r2SCAN run on monoclinic VP4 (C2/m, no. 12) finished: calculated bandgap energy = 0.00 eV